Computed values

The (11-20) surface plane of hexagonal Ti4AuInC2 (P-6m2, No. 187) (4.6 Å film) was studied in DFT-PBEsol, where its D(E) averaged from about 0.2 eV below to about 0.2 eV above EF equals 0.862 states/eV per atom.
Within rVV10, the (001) surface plane of orthorhombic Pd3CuZn (Cmcm, No. 63) (8.1 Å film) is found to have a D(E) averaged from about 0.2 eV below to about 0.2 eV above EF of 0.491 states/eV per atom.
The (11-20) surface plane of rhombohedral Ti2InS (R3m, No. 160) (6.7 Å film) was studied in DFT-PBEsol, where its D(E) averaged from about 0.2 eV below to about 0.2 eV above EF equals 1.047 states/eV per atom.
Within DFT-HSE06, the (100) surface plane of monoclinic Co2Pt2Ni3 (C2/m, No. 12) (4.0 Å film) is found to have a D(E) averaged from about 0.2 eV below to about 0.2 eV above EF of 0.274 states/eV per atom and a spin polarisation near the Fermi level of -23.05 %.
tetragonal Ti2TaNbN4 (I4/mmm, No. 139) was studied in HSEsol, where its D(E) averaged from about 0.2 eV below to about 0.2 eV above EF equals 0.358 states/eV per atom.
tetragonal CaRh2GaGe (I4mm, No. 107) was studied in DFT-HSE06, where its D(E) averaged from about 0.2 eV below to about 0.2 eV above EF equals 0.329 states/eV per atom.
The (100) surface plane of orthorhombic SrAg2In5 (Immm, No. 71) (11.0 Å film) was studied in DFT-PBEsol, where its D(E) averaged from about 0.2 eV below to about 0.2 eV above EF equals 0.492 states/eV per atom.
Within DFT-r2SCAN, the (110) surface of MnCo2Ga8 (Cmmm) (12.8 Å film) is found to have a D(E) averaged from about 0.2 eV below to about 0.2 eV above EF of 0.433 states/eV per atom, a spin polarisation near the Fermi level of -17.34 % and a largest single-site spin moment (m_max) of 2.795 μB.